## clean Ir(111), ordered monolayer of the sulfonic acid C6H6O3S (R-SO3H → RSO3* + ½ H2, R = phenyl), surface density 4.49 molecules per nm², 2 in each cell
BEEF-vdW on rev-vdW-DF2 geometries results
remark: not checked against measurements; a thicker slab probably binds a little more strongly
energy of reaction per attached molecule starting from the unfunctionalised substrate and the gas (negative if downhill): -0.58 eV

## single Cl atom inserted into amorphous Ti₄₂C₁₇N₄₁, energetically most favourable site in one cell, with titanium neighbours 2.36, 2.37 and 2.44 Å away, ZPVE omitted
RPBE on rescaled r²SCAN geometries results
remark: not checked against measurements; a site's energy may be too low, if the glass itself settled; a most stable site has a host atom moved to another place, and a lower one may have been missed; a learned potential made the glass
dissolution energy per atom from gaseous Cl₂ at the most stable site: -1.01 eV

## S-site-doped 2H-WS₂ (P63/mmc) with an atomic ratio I/(S + I) of 2.08% (7.7×10²⁰ cm⁻³), layered crystal in bulk form, neutral dopant superlattice, r2SCAN+rVV10 cell parameters of the undoped host, SOC excluded
r²SCAN on r²SCAN+rVV10 geometries results
remark: not checked against measurements; its carriers are neither clearly free nor bound
change in energy on doping of the lowest level arising from the conduction band edge splitting: -0.252 eV
spectral weight of the lowest level formed by splitting of the conduction band edge Ec: 30 %
energy of the second-lowest split conduction-band-edge level in the doped crystal relative to the undoped edge: -0.052 eV
CB-edge spectral weight in the 2nd-lowest split level: 36 %
shift ΔE of the third-lowest CBM-derived level upon doping: 0.007 eV
w3 of the split conduction band minimum: 25 %

## aqueous cleavage of the Si-O bond of Si(OH)2-O in the ring Si(OH)2O(SiH2O) (a cluster model of strained SiO2) by two HF, associative alternative to the most favorable pathway found, 1 M etchant as a preformed complex, 3 added explicit waters
PBE0-D3(BJ)/SMD//B3LYP-D4 results
remark: this method missed its lab check
activation free energy at 25 °C (largest rise from the reactants or any earlier minimum): 39.6 kJ mol⁻¹

## amorphous Ga-Zn-O with Ga:Zn = 1:2, Ga atom (bonded to 4 O; 3.02 Å from the defect) at an O vacancy (charge +2; the missing O was bonded to 1 Ga and 2 Zn; nearest metals Ga at 1.9 Å, Zn at 2.6 Å, Zn at 3.0 Å, Ga at 3.0 Å and Zn at 3.6 Å)
r2SCAN meta-GGA results
remark: such values missed their lab check; a learned potential made the glass
quadrupole interaction constant C_Q of the ⁷¹Ga nucleus: 18.4 MHz
η (EFG): 0.70

## wurtzite GaN with 25% Cr on the cation sublattice, zero stress, one Ga₃₆Cr₁₂N₄₈ SQS supercell, best unconstrained minimum-energy path found for switching 48 f.u.
r2SCAN meta-GGA results
remark: not checked against measurements; a structure has almost no gap, so the k-mesh may be too coarse; an electronic state is unsure
polarization switching barrier: 101.7 meV per formula unit

## 4H-CSi, defect pair of substitutional P on the Si site and substitutional vanadium on the Si site, 4H polytype, charge +1, spin 1/2, on the quasi-cubic site of Si and the quasi-cubic site of Si, about C1 symmetry, nucleus: P with 4 C at 1.78 to 1.82 Å, part of the defect, 3.12 Å from the atom with the most spin
HSE06 hybrid DFT results
remark: the isotropic part lacks core polarization
weakest principal phosphorus-31 hyperfine coupling: 70.5 MHz
³¹P A-tensor principal component of second-largest magnitude: 71.3 MHz
largest-magnitude eigenvalue of A(³¹P): 86.6 MHz

## AlP:O (F-43m, [O] = 1.5×10²¹ cm⁻³, 6.25% of the P sublattice), neutral dopants in a periodic supercell, lattice constants fixed at the undoped r2SCAN values, 3m site symmetry, without SOC
HSE06 on r²SCAN geometries results
remark: not checked against measurements
mag. moment/dopant: 1 Bohr magnetons
magnetic moment of the oxygen atom: 0.05 Bohr magnetons
magnetization on the sites adjacent to O: 0.16 Bohr magnetons

## SiH3CH3 adsorbed on Si-terminated PtSi(011) (axes b < a < c) precovered with 3.8 CH3 per nm², slab cell with a surface area of 1.58 nm²
rev-vdW-DF2 results
q_Bader(ads): -0.02 e
adsorption-induced work function change: 0.06 eV
largest harmonic frequency of the adsorbed species: 3020 cm-1

## clean Cu(100), Cl atom (in Cl3Si; bonded to Si) of reacted SiCl4 (split into Cl3Si (on Cu) and Cl (on Cu)), θ = 0.99 nm⁻²
r²SCAN ΔSCF on r²SCAN+rVV10 geometries results
remark: not checked against measurements; other products may be lower
Cl 2p3/2 binding energy shift relative to Cl bonded to Si in gas-phase SiCl₄ (work function of the adsorbate-free surface added): -2.85 eV
Cl 2p3/2 BE shift, initial-state part (adsorbate-free surface WF added, reference: Cl bonded to Si in gas-phase SiCl₄): -0.58 eV
Cl 2p3/2 BE shift due to final-state effects, referenced to Cl bound to Si in SiCl₄ vapor (WF of the adsorbate-free surface added to the BE): -2.27 eV

## amorphous ZnSnO3, reaction Sn-O + H2 → Sn-H + H-O of one molecule with one Sn-O bond, at one 2 Å bond picked as typical, with the attacked Sn bonded to 5 O, and the leaving O to 2 Sn and 1 Zn at angles of 126° and 132° to the bond, at the transition state
r²SCAN+rVV10 results
remark: a learned potential made the glass; reducing the cations instead may be far more favourable; the attacked bond doesn't fully break
wavenumber of the imaginary mode with the remaining glass immobilised: 845 cm-1
internuclear distance r between the attacked tin and the leaving oxygen: 2.11 Å
distance between the attacked Sn and the attacking H of the molecule: 2.31 Å
distance between the attacking H of the molecule and the transferred H: 1.12 Å
O···H distance (leaving atom to transferred atom): 1.13 Å

## amorphous Ga-Zn-O with Ga:Zn = 2:1, O atom (neighbours Ga at 1.83 Å (which has 4 O), Ga at 1.88 Å (4 O), Zn at 2.06 Å (4 O); 2.06 Å from the defect) at an O vacancy (charge +2; the missing O was bonded to 3 Ga; nearest metals Ga at 2.1 Å, Ga at 2.1 Å, Ga at 2.6 Å, Ga at 2.8 Å and Zn at 2.9 Å)
r²SCAN ΔSCF results
remark: not checked against measurements; a learned potential made the glass; without the cell's charged background, about 0.2 eV higher per unit of positive charge
core-electron binding energy shift ΔCEBE of O 1s from the O mean in the defect-free film: 0.38 eV

## Ru substituting for Mo at the (112)[1-10] symmetric tilt grain boundary in C11b MoSi2, 2.44 solute atoms per nm²
PBEsol + Landauer transport results
remark: the same calculation in r2SCAN missed its lab check on pure metals' clean boundaries; may not be converged; sensitive to the cell, as the crystal has few channels
RA_doped − RA_clean: 15.5 fΩ m²
RA product: 29.2 fΩ m²
mean probability of electron backscattering at the interface: 80.9 %
Landauer–Büttiker conductance per unit area: 0.02766 ×10¹⁵ S/m²

## an O vacancy near the interface of amorphous La2O3 on amorphous HfO2, 4.9 Å into the amorphous La2O3 from interface 1, at a site bonded to 4 La, Fermi level at the VBM of amorphous La2O3, against O2 molecules
HISS results
remark: one site in one model; not checked against measurements
formation energy, charge state 0: 5.92 eV
formation energy, charge state -1: 10.84 eV
formation energy, charge state -2: 15.95 eV

## a shorted capacitor of wurtzite Al0.67Sc0.33N (0001) between Pt(111) electrodes, 8 cation planes thick, ordered alloy with zigzag chains of the rarer cation, fcc Pt strained to fit the film, single domain, with In in place of all the outermost cations at its top interface, polarized toward the top interface
PBEsol on r²SCAN+rVV10 geometries results
remark: the same calculation in HSE06 missed its lab check; a band edge is near the Fermi level in r2SCAN+rVV10, so carriers may spill into the film
electron Schottky barrier height with polarization pointing away from the interface: 1.67 eV
electron SBH at the interface on the head side of the polarization vector: 2.88 eV
Schottky barrier for holes ΦBp (P away from the contact): 1.28 eV
hole Schottky barrier height with polarization pointing toward the interface: 0.07 eV

## BN (F4̄3m), C interstitial (Cᵢ), charge state -1, 1 unpaired electron, free-carrier scattering neglected, defect concentration 1 × 10²⁰ cm⁻³
PBEsol (partly with r²SCAN force constants) + T-matrix and Boltzmann transport results
remark: the same calculation in r2SCAN missed its lab check on dopants that give free carriers; the defect's scattering is probably a little low; leaves out scattering by the defect's spin or reorientation; from a small supercell, whose images affect the defect strongly
κph at T = 200 K: 656 W/(m K)
κph at T = 400 K: 317 W/(m K)
κph at T = 600 K: 262 W/(m K)